Calculated properties

Q: What does HSE06+D3 give for Na2Mg(CO3)2 [No. 148]?
A: The heat of formation is -2.01 eV atom⁻¹.

Q: What does RPBE give for LaAl [No. 63]?
A: The heat of formation is -0.41 eV atom⁻¹.

Task: estimate the PBEsol result for pyrite-type NiSe2.
Answer: heat of formation -0.30 eV atom⁻¹
When NiSe2 (Pa-3) is measured, the formation enthalpy is -26 kcal/mol (298 K).

Task: estimate the optB88-vdW result for Re3B [No. 63].
Answer: heat of formation -0.17 eV atom⁻¹

Task: estimate the r²SCAN+rVV10 result for BaHgS2 [No. 26].
Answer: heat of formation -1.40 eV atom⁻¹

Q: What does RPBE give for Cs4Ge(P2Se6)2 [Pca21] (remark: it relaxed far from the starting structure)?
A: The heat of formation is -0.57 eV atom⁻¹.

Task: estimate the PBE result for Cr2(SO4)3 [No. 148].
Answer: heat of formation -1.48 eV atom⁻¹
Experimentally, it has a formation enthalpy of -695.7 kcal/mol (298 K).

Task: estimate the r²SCAN+U+rVV10 result for MoI2 [No. 64].
Answer: heat of formation -0.13 eV atom⁻¹
As measured, MoI2 (Cmce) has a formation enthalpy of -105 kJ/mol, or -0.363 eV/atom.